Computed values

the H2O2-induced oxidation in water of the Ge–Si linkage in a GeH(GeH3)2–SiH3 cluster representing SiGe (3 further explicit waters, etchant at 1 mol/L, an alternative to the lowest path found, one-step oxidation) was studied in LC-ωPBE-D3(BJ)/SMD//B3LYP-D4 (remark: this method missed its lab check; ωB97M-V's barriers for Ge and SiGe are far above those from measured etch rates), where its effective activation Gibbs energy at 25 °C (maximum rise above the lowest preceding minimum, reactants included) equals 151.7 kJ/mol.
O-vacancy defect in an a-Ga-Zn-O film composition of Ga:Zn = 1:5 (atomic) (150-atom sample no. 2, Fermi level at the conduction band minimum, against ½O2) was studied in hybrid DFT (HSE06) (remark: a learned potential made the glass; not checked against measurements; corrected for the glass's own relaxation), where its formation energy of the energetically most favourable site, charge 0 equals 2.44 eV.
Within transition-state theory on optB88-vdW//r2SCAN+rVV10, the reaction O-H* + Ru(tmm)(CO)3 → O-Ru(CO)3(tmm·H)* (Ru(tmm)(CO)3 = tricarbonyl(trimethylenemethane)ruthenium) at a full inhibitor layer of 3-hexyne (bound by hexyne + H* → C6H11*; 2.5 per nm²) on OH-terminated amorphous HfO2 (6.7 OH nm⁻²) (1.19 nm² cell, gas at 10 Pa) (remark: not checked against measurements; one patch of a glass that a learned potential made; the product can fall back, so it assumes a further step that takes 1 s; with estimated vibrations) is found to have a log10 of the net rate per site in s⁻¹ at 150 °C, ignoring competing reactions of -24.6, a log10 of the net rate per site in s⁻¹ at 250 °C, ignoring competing reactions of -21.7 and a log10 of the net rate per site in s⁻¹ at 350 °C, ignoring competing reactions of -20.5.
cyclo[CH(O)CH2CH2CHCHCH]* + * → cyclo[CH(O)CH2CHCHCHCH]* + H* over Ru(10-15) was studied in optB88-vdW//rev-vdW-DF2 (remark: the same calculation in rev-vdW-DF2 missed its lab check), where its forward barrier Ea,fwd, referenced to the adsorbed reactant equals 0.30 eV.
the reaction cyclo[CH2CH2CH2CH2CH2CH]* → cyclo[CH2CH2CH2CH2CHCH]* + H* on Si-terminated C49-TiSi2(021) (axes a < c < b) was studied in optB88-vdW//rev-vdW-DF2 (remark: not checked against measurements), where its reaction energy relative to isolated adsorbed species, without coadsorbate interactions equals 0.29 eV.
a single ruthenium adatom on Ta(110) whose surface layer is a quarter Pd was studied in transition-state theory on RPBE with r2SCAN+rVV10's prefactor (remark: not checked against measurements; the added element's arrangement is assumed), where its hop frequency per pathway in the easiest direction at 25 °C equals 2.5e-07 s⁻¹, its hop frequency per pathway in the easiest direction at 100 °C equals 0.0016 s⁻¹, its hop frequency per pathway in the easiest direction at 250 °C equals 36 s⁻¹ and its hop frequency per pathway in the easiest direction at 400 °C equals 9300 s⁻¹.
Within DFT (r2SCAN), F_O in amorphous In-Ga-Zn-O (In:Ga:Zn = 1:3:2) (charge +1, as a fluoride ion, with F bonded to Ga at 1.82 Å, Zn at 2.03 Å) (remark: a learned potential made the glass) is found to have a highest local vibrational mode frequency of the defect (harmonic, frozen host) of 530 cm⁻¹ and a net Bader charge of that fluorine atom of -0.77 e.
An O atom (neighbours Ga at 1.91 Å (which has 4 O), Zn at 2.04 Å (4 O), In at 2.19 Å (5 O), In at 2.40 Å (4 O); 2.81 Å from the defect) at interstitial H (charge -1; as H on metal; nearest metals In at 1.8 Å, Ga at 2.7 Å, Zn at 2.8 Å, Ga at 3.1 Å and In at 3.3 Å) in a-InGaZnO4 at a low density of 4.75 g/cm³ was studied in HSE06 ΔSCF on r2SCAN geometries (remark: not checked against measurements; a learned potential made the glass; usually not the lowest form at this charge; without the cell's charged background, about 0.2 eV higher per unit of positive charge), where its O 1s core-level binding energy shift relative to the O average in the defect-free film equals 0.11 eV.
A Si atom (in C2H6Si; bonded to 2 C, and to 2 Co of the surface) of the adsorbed product of the step SiMe3* → SiMe2* + Me* (earlier: SiMe3(NMe2) dissociates at its bond to NMe2) on clean Co(0001) (coverage 1.19 per nm²) was studied in r2SCAN on r2SCAN+rVV10 geometries (remark: the product may have lower forms), where its Si Bader charge (ground state) equals 1.60 e, its Q_Bader of Si (final state, incl. core-hole charge) equals 0.59 e and its Bader electrons gained by the adsorbate upon core-hole creation (overestimates the charge transfer) equals 1.43.
tin interstitial in amorphous AlN (mean over cells' lowest sites) was studied in DFT (r2SCAN) (remark: not checked against measurements; a learned potential made the glass), where its charge-state transition level (2+/1+) referenced to the VBM equals 1.03 eV and its charge-state transition level (1+/0) referenced to the VBM equals 1.42 eV.
the gas-phase electron-impact dissociative ionization e + HfHF → HfH⁺ + F + 2e was studied in CCSD(T)//ωB97X-D3(BJ) (remark: not checked against measurements), where its minimum energy thermochemically required for the reaction at 0 K equals 13.63 eV.
Within rev-vdW-DF2//r2SCAN+rVV10, the reaction [C4H9S]* + Ru(PhEt)(Et-chd) → [C4H9S]Ru(PhEt)* + Et-chd (Ru(PhEt)(Et-chd) = (1-ethyl-1,4-cyclohexadiene)(ethylbenzene)ruthenium) at a full inhibitor layer of butanethiol (bound by BuSH → C4H9S* + ½ H2; 5.6 per nm²) on pristine TiN(100) (1.78 nm² cell) (remark: not checked against measurements; from a constrained structure, not a true saddle; its electronic state is in doubt; the reference layer relaxed to a lower form) is found to have an energy of the transition state with respect to the separated reactants of 6.44 eV and an ETS − EIS, with the adsorbed state as initial state (IS) of 6.91 eV.
One impact of a neutral 25 eV Ar atom on clean W(110) (incident along the normal, aimed at a point 0.1 Å from the middle of the widest gap between the top atoms, on a line that passes 1.57 Å from W at the top and 1.73 Å from W at the top, slab at 0 K, depths below the host's highest atom, negative above it) was studied in r2SCAN molecular dynamics (remark: one trajectory, not a mean), where its projectile depth at 1.2 fs equals -3.97 angstrom, its projectile depth at 7.1 fs equals -3.32 angstrom, its projectile depth at 13 fs equals -2.67 angstrom, its projectile depth at 19.1 fs equals -2.02 angstrom, its projectile depth at 25.4 fs equals -1.38 angstrom and its projectile depth at 33 fs equals -0.75 angstrom.
gaseous SiHMe3 (name: trimethylsilane) was studied in ωB97M-V//ωB97X-D3(BJ), where its C 2p contribution to the orbital from which the electron is removed in vertical ionisation equals 63 %, its Si 3p contribution to the orbital from which the electron is removed in vertical ionisation equals 18 %, its H 1s contribution to the orbital from which the electron is removed in vertical ionisation equals 14 % and its hole-orbital RMS radius (vertical ionisation) equals 1.9 angstrom.
Within HISS, interstitial Ir in α-quartz SiO2 (net spin 1 μB at charge 0 and 0 μB at charge -1) (remark: this method missed its lab check) is found to have a charge-state transition level (0/1-) referenced to the VBM of 6.23 eV and a charge-state transition level (0/1-) under the CBM of 2.74 eV.
antipolar orthorhombic Pbca ZrO2 with cation fractions of 6.25% yttrium and 6.25% niobium (clamped to the polar phase's (001) plane at 0% biaxial strain, in its own lowest orientation, one quasi-random Zr28Y2Nb2O64 cell) was studied in r2SCAN+rVV10, where its volume per cation equals 33.71 Å3 and its average in-plane normal stress, (σ1 + σ2)/2, tension positive equals -0.3 GPa.
Within r2SCAN on HSE06 geometries, La on Al's site in alpha-Al2O3 (R-3c) (charge +1, spin 1/2, about C1 symmetry, nucleus: O with 4 Al at 1.84 to 1.99 Å, 2.75 Å from the atom with the most spin) (remark: in a test radical the isotropic part was over 25% off the all-electron value) is found to have a ¹⁷O Fermi contact term of -5.00 MHz and a ¹⁷O anisotropic hfi parameter (A∥ − a)/2 of -5.15 MHz.
Within LAK on r2SCAN geometries, an In atom (bonded to 5 O; to 6 O without the defect; 3.33 Å from the defect) at interstitial H (charge -1; as a hydroxyl; nearest metals Zn at 2.5 Å, Ga at 2.5 Å, In at 2.7 Å, In at 2.8 Å and Ga at 3.0 Å) in amorphous In-Ga-Zn oxide (In:Ga:Zn = 3:2:1) (remark: such values missed their lab check, which had only other elements; a learned potential made the glass; metals trap two of the electrons, and in HSE06 such forms are almost never as stable as charge +1) is found to have a C_Q (e²qQ/h) of ¹¹⁵In of 331 MHz.
A Co atom occupying a Mg lattice site in MgO (#225) (charge +1, no free-carrier scattering, 1e20 defects/cm³) was studied in HSE06 (partly with r2SCAN force constants) + T-matrix and Boltzmann transport (remark: the same calculation in r2SCAN missed its lab check on dopants that give free carriers), where its lattice thermal conductivity κL at 300 K in the mass-only approximation for defect scattering equals 47.5 W/(m·K).
Within harmonic transition-state theory on optB88-vdW//rev-vdW-DF2, the decomposition of surface-bound NCCN to 2 surface-bound CN fragments on the Mo(110) facet (remark: the same calculation in rev-vdW-DF2 missed its lab check on barriers) is found to have a log10(kf/s⁻¹) at 200 °C of 9.3, a log10(kf/s⁻¹) at 300 °C of 10.0, a log10(kf/s⁻¹) at 400 °C of 10.5 and a base-10 logarithm of the per-site reverse rate constant in s⁻¹ at 300 °C and unit coverages of 0.0.
Interstitial Zn in zinc-blende SiGe (F-43m) (an ordered alloy, in its lowest form at each charge) was studied in DFT (r2SCAN) (remark: not checked against measurements), where its principal value of the isotropic elastic dipole tensor, P, for q = +2 and EF = E_VBM (positive = expansive) equals 7.2 eV.
Within B3LYP-D4/C-PCM, the second transition state in the aqueous cleavage of the Si-H bond of Si(GeH3)(SiH3)(OH)-H (a cluster model of SiGe) by OH⁻ (3 further explicit waters, etchant at 1 mol/L, associative path; at this point: Si-H breaks and 2 H transfers) is found to have a distance between the central Si and the leaving H of 2.749 angstrom and an imaginary frequency magnitude of 929 cm⁻¹.
Within scalar-relativistic r2SCAN, an isolated pair of neutral Li and N atoms (lowest electronic state found) is found to have a highest occupied molecular orbital (HOMO) energy at r = 1.2 Å of -4.66 eV, a highest occupied molecular orbital (HOMO) energy at r = 1.3 Å of -4.35 eV, a highest occupied molecular orbital (HOMO) energy at r = 1.4 Å of -4.09 eV and a highest occupied molecular orbital (HOMO) energy at r = 1.5 Å of -3.86 eV.
Within hybrid DFT (HSE06), C-for-S substitution in a freestanding 1T-phase PtS2 monolayer (remark: such sites, shapes and spins missed their lab check) is found to have a N_↑ − N_↓ (q = -1) of 1 μB, a nearest-neighbor C–Pt distance in charge state -1 of 2.07 angstrom and a Bader charge of C for the defect in charge state -1 of -0.31 e.